Simulation summary

Mg(VO)2(PO4)2 in C2/m | r2SCAN+U shifted to the HSE06 gap | long-wavelength refractive index 1.75 | high-frequency dielectric constant 3.05 | real part of the complex refractive index at 589 nm 1.77 | double refraction at long wavelengths 0.126 | birefringence (λ = 589 nm) 0.133 | reciprocal dispersive power 42
In2ClF in P21/m | r2SCAN+SOC | valence-band spin splitting Δv 0.00 meV | valence-band spin-splitting strength αv 0.00 eV Å | conduction-band spin splitting Δc 0.00 meV | spin-splitting strength α in the conduction band 0.00 eV Å
ordered TlI0.4Br0.6 in C2/m | r2SCAN+rVV10 | band gap pressure coefficient -144 meV/GPa | calculated V(dE_g/dV) 2.56 eV | calculated volume deformation potential of the minimum direct band gap 2.72 eV | bulk modulus 17.8 GPa
C18H36N8O8S2 in P-1 | r2SCAN+rVV10 | elastic stiffness constant C11 33.7 GPa | elastic stiffness constant C12 21.8 GPa | elastic stiffness constant C13 22.0 GPa | elastic stiffness constant C22 64.0 GPa | elastic stiffness constant C23 32.2 GPa | elastic stiffness constant C33 34.0 GPa
Zn3Ga3Al2 in P-1 | DFT-r2SCAN | Re εr at 633 nm wavelength -44 | imaginary relative permittivity (2nk) at 633 nm 34
Ba3Pd2Bi3 in Cmcm | r2SCAN+rVV10 | reflectance at 450 nm 41 % | reflectance at 550 nm 36 % | reflectance at 633 nm 35 % | reflectance at 650 nm 37 %
BiMgIn2O6 in R3 | DFT-r2SCAN | zz component of the Bi electric-field-gradient tensor in its principal axis system 7.69 ×10²¹ V/m² | Bi quadrupolar asymmetry parameter ηQ 0.00 | Bi quadrupolar coupling constant CQ (absolute value) 78.4 MHz | highest-frequency Bi NQR line 13.1 MHz | zz component of the Mg electric-field-gradient tensor in its principal axis system 0.45 ×10²¹ V/m² | Mg quadrupolar asymmetry parameter ηQ 0.00
C8H11ClCuN2O3S in P-1 | r2SCAN+rVV10 | hole mass 8° off the a-axis 33 m_0
RbNaMgTe2 in I-4m2 | r2SCAN+rVV10 | NN Mg–Te separation 2.91 Å | NN Na–Te separation 2.91 Å | NN Rb–Te separation 3.96 Å
CaLa2N2 in Immm | DFT-r2SCAN | zz component of the Ca electric-field-gradient tensor in its principal axis system 4.21 ×10²¹ V/m² | Ca quadrupolar asymmetry parameter ηQ 0.19 | Ca quadrupolar coupling constant CQ (absolute value) 4.16 MHz | highest-frequency Ca NQR line 0.888 MHz | zz component of the La electric-field-gradient tensor in its principal axis system -10.9 ×10²¹ V/m² | La quadrupolar asymmetry parameter ηQ 0.33
AgBi in P63/mmc | r2SCAN+rVV10 | Re εr at 633 nm wavelength -13 | imaginary relative permittivity (2nk) at 633 nm 9.7
LiBrO4·3H2O in P63mc | DFT-HSE06 | calculated direct band gap 5.62 eV | calculated band gap in the presence of spin-orbit coupling 5.60 eV
ScMgTi2N in P4/mmm | DFT-r2SCAN | ρλ product along the least favorable axis 28.3 ×10⁻¹⁶ Ω m²
Cs2CaPuCl6 in Fm-3m | r2SCAN+U | average QTAIM atomic volume of Cs 41.9 Å3 | average QTAIM atomic volume of Ca 12.8 Å3 | average QTAIM atomic volume of Pu 23.4 Å3 | average QTAIM atomic volume of Cl 36.0 Å3
Cu2Zn4Al in Cmmm | DFT-r2SCAN | ε2^inter(3 eV) 15 | ε2^inter(5 eV) 4.7
Sc2PtIn in P4/mmm | DFT-r2SCAN | reflectance at 450 nm 41 % | reflectance at 550 nm 46 % | reflectance at 633 nm 50 % | reflectance at 650 nm 51 %
MgNbIrCu in F-43m | DFT-r2SCAN | ħω_p 3.16 eV | Fermi velocity vF (rms) 2.05 ×10⁵ m/s | interconnect figure of merit ρλ 11.8 ×10⁻¹⁶ Ω m² | transport spin polarisation -12 %
Sc6SbAs2S3 in C2/m | DFT-r2SCAN | ρλ product along the least favorable axis 26.0 ×10⁻¹⁶ Ω m²
CoRh4Ir5 in P4/mmm | DFT-r2SCAN | zz component of the Co electric-field-gradient tensor in its principal axis system 2.31 ×10²¹ V/m² | Co quadrupolar asymmetry parameter ηQ 0.00 | Co quadrupolar coupling constant CQ (absolute value) 23.5 MHz | highest-frequency Co NQR line 5.03 MHz
Ti5Si3C in P63/mcm | DFT-r2SCAN | ε2^inter(0.5 eV) 52 | ε2^inter(0.75 eV) 27 | ε2^inter(1 eV) 24 | ε2^inter(1.25 eV) 23 | ε2^inter(1.5 eV) 23 | ε2^inter(2 eV) 21
CeScSi-type GdTiGe | DFT-r2SCAN | reflectance at 450 nm 40 % | reflectance at 550 nm 48 % | reflectance at 633 nm 48 % | reflectance at 650 nm 49 %
RbZn4SbO7 in P63mc | DFT-r2SCAN | ab-plane hole mass 2.5 m_0 | effective mass of holes in the c direction 13 m_0
Sr2GaSn2 in C2/m | DFT-r2SCAN (remark: metallic, and in good metals electrons carry most of the heat) | B/G 1.78 | vl 3.55 km s⁻¹ | sound velocity vT (shear mode) 2.01 km s⁻¹ | average sound speed v_avg 2.23 km s⁻¹ | ΘD 213 K | minimum lattice thermal conductivity κ_min 0.43 W/m·K
FrKF4 in C2/c | DFT-r2SCAN | hole effective mass along the b axis 15 m_0 | hole effective mass at 19° from the c axis 42 m_0
TlAs3O8 in P-3 | DFT-r2SCAN | me* 0.85 m_0
HfMnCo2Ir2Ga2 in P-4m2 | DFT-r2SCAN | magnetization 0.55 T | spin polarisation at the Fermi level 51 %
CrCoH in Pmma | DFT-r2SCAN | reflectance at 450 nm 61 % | reflectance at 550 nm 60 % | reflectance at 633 nm 60 % | reflectance at 650 nm 60 %
Zr5Pt in P4/mmm | DFT-r2SCAN | compression modulus 108 GPa
PaS2Cl in Cmcm | r2SCAN+rVV10 | in-plane me* 4.9 m_0 | electron density-of-states effective mass 16 m_0 | conduction-band effective DOS at 300 K 1.6e+21 cm⁻³ | ΔE to next CB 0.00 eV | hole effective mass 0.41 m_0 | intralayer hole effective mass 0.29 m_0
SrZr2F10 in C2/c | DFT-r2SCAN | Zr 4d electron count per atom (filled states) 1.5 | occupied Zr 4d band centre relative to the VBM -2.78 eV | F 2p electron count per atom (filled states) 5.6 | occupied F 2p band centre relative to the VBM -1.59 eV
Li3SmY2Se6 in C2/m | DFT-r2SCAN | energy separation ΔE to the next valence band 0.07 eV
La2MgIrO6 in R-3 | DFT-r2SCAN | electronic DOS at the Fermi energy 0.17 per eV per atom